First-principles data

Compound; Symmetry; System; Method; Remark; Result
4H-SiC; P63mc; Al on Si's site next to Al on Si's site, 4H polytype, charge 0, spin 1, on the quasi-cubic site of Si and the quasi-cubic site of Si, about Cs symmetry, nucleus: C with 2 Si at 1.83 to 1.84 Å and 2 Al at 1.98 to 1.99 Å, with the most spin; HSE; "the ground state is unsure; probably depends on the cell's size"; "carbon-13 contact hyperfine coupling 12.2 MHz; b(¹³C) (where A∥ = a + 2b) 14.4 MHz; Voronoi spin population of the atom 0.363 electrons; integrated s spin density inside the atomic PAW sphere 0.010 electrons; atomic p spin population ρp (PAW sphere) 0.206 electrons"
diamond (C); -; Co on a lattice site (Co_C), charge 0, spin 1/2, about C2v symmetry, nucleus: C with 3 C at 1.51 to 1.52 Å and 1 Co at 1.75 Å, 1.75 Å from the atom with the most spin, mean of 2 alike; r2SCAN on HSE06 geometries; in a test radical the isotropic part was over 25% off the all-electron value; "carbon-13 contact hyperfine coupling -13.9 MHz; b(¹³C) (where A∥ = a + 2b) -0.92 MHz"